Calculations on AuLaPtZn in R3m, no. 160 with PBEsol yield a cell volume per atom of 20.8 Å³/atom.